Calculated properties

[HSE06 on r2SCAN geometries] amorphous InGaZnO4 of low density (5.24 g/cm³), Zn atom (neighbours O at 1.98, 1.98, 2.01 and 2.09 Å; nearest metal Zn at 2.80 Å; 4.44 Å from the defect) at interstitial H (charge 0; as H on metal; nearest metals Zn at 1.7 Å, In at 2.2 Å, Zn at 2.5 Å, Ga at 2.8 Å and In at 3.1 Å) (remark: a learned potential made the glass; the structure isn't a minimum in HSE06; the isotropic part lacks core polarization; this form is never the stable one in HSE06): ⁶⁷Zn isotropic hf coupling = -4.0 MHz, principal value of A(⁶⁷Zn) with the smallest magnitude = -1.4 MHz, intermediate-magnitude ⁶⁷Zn A-tensor principal component = -5.1 MHz, principal value of A(⁶⁷Zn) with the largest magnitude = -5.6 MHz